Calculated properties

r2SCAN gives AgPdRhO4 (Imma) a distance to the next valence band of 0.00 eV. r2SCAN predicts that AcScWO6 (P-31c) has a distance to the next valence band of 0.17 eV. r2SCAN gives LaZrF7 (P21) a distance to the next valence band of 0.00 eV. r²SCAN+rVV10 predicts that Rb3VO3Se (R3c) has a distance to the next valence band of 0.00 eV. r²SCAN+rVV10 gives C2H2Cl2N2PbS2 (P212121) a distance to the next valence band of 0.00 eV. r²SCAN+rVV10 gives C15H20O2 (Cc) a distance to the next valence band of 0.00 eV. r2SCAN predicts that La3AtO7 (Cmcm) has a distance to the next valence band of 0.30 eV. r²SCAN+rVV10 gives C16H16N4OS (P-1) a distance to the next valence band of 0.01 eV. r²SCAN+rVV10 predicts that C11H12ClFN2O2 (P-1) has a distance to the next valence band of 0.04 eV. r2SCAN predicts that Rb2LiIrF6 (Fm-3m) has a distance to the next valence band of 0.00 eV. r²SCAN+rVV10 gives Cd3AsCl3 (Pnma) a distance to the next valence band of 0.00 eV. r²SCAN+rVV10 predicts that ordered Rb3As0.5P0.5 (P-6m2) has a distance to the next valence band of 0.01 eV. r2SCAN predicts that wurtzite-derived Zn3MoN4 has a distance to the next valence band of 0.39 eV. r²SCAN+rVV10 gives Ba2NdPaAs4 (P2/m) a distance to the next valence band of 0.22 eV. r2SCAN predicts that KCuPdS5 (P21/m) has a distance to the next valence band of 0.00 eV. r2SCAN predicts that ordered YSe1.75S0.25 (P1) has a distance to the next valence band of 0.01 eV.